Calculated properties

compound, symmetry, case, functional, remark, result
Ni2PAs, P-6m2, -, PBEsol, -, electronic density of states near the Fermi level (within about 0.2 eV) 0.499 states/eV per atom; mean Fermi velocity ⟨vF⟩ 5.563 10⁵ m/s
WC-type molybdenum phosphide(11-20) surface, -, d_slab = 8.1 Å, PW91, -, electronic density of states near the Fermi level (within about 0.2 eV) 0.955 states/eV per atom
cerium monosulfide(110) surface, Fm-3m, d_slab = 7.9 Å, revPBE, doubtful, electronic density of states near the Fermi level (within about 0.2 eV) 3.308 states/eV per atom
PtNiGe2 (platinum nickel germanide), P21/m, "(010) slab, d_slab = 7.2 Å", PBE, -, electronic density of states near the Fermi level (within about 0.2 eV) 0.503 states/eV per atom
Pt-Cu-Al compound PtCuAl3, P3m1, "(11-20) slab, d_slab = 6.3 Å", PBEsol, -, electronic density of states near the Fermi level (within about 0.2 eV) 0.331 states/eV per atom
Rh-Cu-Al compound RhCuAl2, P4/mmm, "(110) slab, d_slab = 4.2 Å", PBEsol, -, electronic density of states near the Fermi level (within about 0.2 eV) 0.586 states/eV per atom
NbW2Mo2, Cm, "(010) surface, 4.5 Å film", PBE, -, electronic density of states near the Fermi level (within about 0.2 eV) 1.187 states/eV per atom
ScNbS2Se2, C2/m, -, PBE+D3(BJ), -, electronic density of states near the Fermi level (within about 0.2 eV) 0.218 states/eV per atom
LaGeSi(100) surface, I-4m2, d_slab = 8.6 Å, PBE, -, electronic density of states near the Fermi level (within about 0.2 eV) 0.496 states/eV per atom
barium monosilicide(100) surface, Cmcm, d_slab = 9.9 Å, r2SCAN, -, electronic density of states near the Fermi level (within about 0.2 eV) 0.627 states/eV per atom
rhodium silicide(010) surface, P21/c, d_slab = 6.9 Å, LDA, -, electronic density of states near the Fermi level (within about 0.2 eV) 0.317 states/eV per atom
TaNbC2, P-6m2, "(11-20) surface, 11.0 Å film", PBE, -, electronic density of states near the Fermi level (within about 0.2 eV) 0.314 states/eV per atom
HfTiN2 (hafnium titanium nitride), P-3m1, -, r2SCAN, -, electronic density of states near the Fermi level (within about 0.2 eV) 0.351 states/eV per atom; mean Fermi velocity ⟨vF⟩ 4.893 10⁵ m/s
Pd-Au-Sn compound PdAuSn2, P-3m1, "(10-10) slab, d_slab = 10.8 Å", PBE, doubtful, electronic density of states near the Fermi level (within about 0.2 eV) 0.508 states/eV per atom
CoAl2, P-3m1, -, PBEsol, -, electronic density of states near the Fermi level (within about 0.2 eV) 0.594 states/eV per atom; mean Fermi velocity ⟨vF⟩ 4.670 10⁵ m/s; spin polarization near EF -7.12 %; largest single-site spin moment (m_max) 0.565 μB
NiAs2, -, "(111) film, about 10 Å thick", r2SCAN, -, electronic density of states near the Fermi level (within about 0.2 eV) 0.420 states/eV per atom
Sc-Ta-Fe compound ScTaFe2, Fm-3m, -, LDA (VWN), doubtful, electronic density of states near the Fermi level (within about 0.2 eV) 0.319 states/eV per atom; mean Fermi velocity ⟨vF⟩ 2.584 10⁵ m/s
CoNiGeSi(010) surface, Pmc21, d_slab = 11.6 Å, RPBE, -, electronic density of states near the Fermi level (within about 0.2 eV) 0.359 states/eV per atom
SnSi2Ge3, P3m1, -, PBEsol, doubtful, electronic density of states near the Fermi level (within about 0.2 eV) 0.064 states/eV per atom
Mg-Ag compound MgAg2, Immm, "(001) slab, d_slab = 13.3 Å", r2SCAN, -, electronic density of states near the Fermi level (within about 0.2 eV) 0.277 states/eV per atom
Co-Cu compound CoCu3, Cmcm, "(001) slab, d_slab = 5.3 Å", PBEsol, -, electronic density of states near the Fermi level (within about 0.2 eV) 0.915 states/eV per atom; spin polarization near EF -64.85 %; largest single-site spin moment (m_max) 1.732 μB
Zn-In compound ZnIn2, I4/mcm, "(101) slab, d_slab = 8.4 Å", PBE, -, electronic density of states near the Fermi level (within about 0.2 eV) 0.419 states/eV per atom
TiP-type zirconium monoarsenide(11-20) surface, -, d_slab = 9.5 Å, r2SCAN, -, electronic density of states near the Fermi level (within about 0.2 eV) 0.529 states/eV per atom
Co-Pd-Ni compound CoPd3Ni2, C2/m, "(100) slab, d_slab = 19.2 Å", LDA, -, electronic density of states near the Fermi level (within about 0.2 eV) 1.312 states/eV per atom; spin polarization near EF -72.88 %; largest single-site spin moment (m_max) 1.982 μB
alpha-titanium(11-20) surface, P63/mmc, d_slab = 10.3 Å, LDA, doubtful, electronic density of states near the Fermi level (within about 0.2 eV) 1.212 states/eV per atom
Cu-Zn compound Cu5Zn2, C2/m, "(001) slab, d_slab = 17.5 Å", LDA, -, electronic density of states near the Fermi level (within about 0.2 eV) 0.332 states/eV per atom
K, Im-3m, "(001) surface, 5.2 Å film", PBEsol, doubtful, electronic density of states near the Fermi level (within about 0.2 eV) 0.893 states/eV per atom
ZrSnS2Se2, P2/m, "2D sheet, 2-layer slab", PBEsol, doubtful, electronic density of states near the Fermi level (within about 0.2 eV) 0.181 states/eV per atom
Si3C2Ge(100) surface, I-4m2, d_slab = 4.9 Å, revPBE+D3(BJ), -, electronic density of states near the Fermi level (within about 0.2 eV) 0.305 states/eV per atom
Ru-Cu-Al compound RuCuAl4, I422, "(100) slab, d_slab = 11.9 Å", PBEsol, -, electronic density of states near the Fermi level (within about 0.2 eV) 0.515 states/eV per atom
Fe4Ni, Fmmm, "(010) surface, 6.0 Å film", PBEsol, -, electronic density of states near the Fermi level (within about 0.2 eV) 0.969 states/eV per atom; spin polarization near EF -57.70 %; largest single-site spin moment (m_max) 2.887 μB
Ta-Co compound Ta2Co, I4/mcm, "(101) slab, d_slab = 7.7 Å", r2SCAN, -, electronic density of states near the Fermi level (within about 0.2 eV) 1.057 states/eV per atom